crystal & space group & method & elastic stiffness constant C$_{44}$ [GPa] & elastic stiffness constant C$_{55}$ [GPa] & elastic stiffness constant C$_{66}$ [GPa] & elastic stiffness constant C$_{15}$ [GPa] & elastic stiffness constant C$_{25}$ [GPa] & elastic stiffness constant C$_{35}$ [GPa] \\
\hline
Zn$_2$Cr$_2$O$_7$ & Cm, #8 & r2SCAN+U & 53.6 & 35.5 & 28.6 & 29.4 & 15.9 & 20.4 \\